Calculated properties

Crystal	System	Functional	Remark	Nuclear quadrupole coupling constant C_Q of ⁷¹Ga [MHz]
low-density amorphous structure of InGaZnO4 at 5.24 grams per cubic centimetre	Ga atom (bonded to 5 O at 1.85 to 2.13 Å), no defects, quench #4	LAK on r2SCAN geometries	such values missed their lab check; a learned potential made the glass	19.9